At the HSE06 level, Pb5(PO4)3Br in P63/m shows a calculated minimum direct band gap of 4.70 eV, a calculated SOC-corrected band gap of 4.00 eV and a calculated minimum direct band gap with spin-orbit coupling of 4.17 eV.
At the r2SCAN+U+rVV10 level, Tl3Cu2MnBr9 in P-3m1 shows a minimum copper–bromine bond distance d_min of 2.53 Å, a minimum manganese–bromine bond distance d_min of 2.59 Å and a minimum thallium–bromine bond distance d_min of 3.57 Å.
According to r2SCAN, Sr2CaAg2 in P4/mbm has an imaginary part of the interband dielectric function at 0.5 eV of 73, an imaginary part of the interband dielectric function at 0.75 eV of 53, an imaginary part of the interband dielectric function at 1 eV of 38, an imaginary part of the interband dielectric function at 1.25 eV of 24, an imaginary part of the interband dielectric function at 1.5 eV of 15 and an imaginary part of the interband dielectric function at 2 eV of 6.2.
According to r2SCAN+U shifted to the HSE06 gap, LiFePO4 in Pnma has a static refractive index n(0) of 1.71, an optical permittivity ε_opt of 2.91, an index of refraction n for 589 nm light of 1.72, an optical birefringence (λ → ∞) of 0.014, a Δn at 589 nm of 0.013 and an Abbe number Vd of 57. In experiments on it, the refractive index is 1.702 (triphylite, at 589 nm, greatest principal value) and the size of the birefringence is 0.008 (triphylite).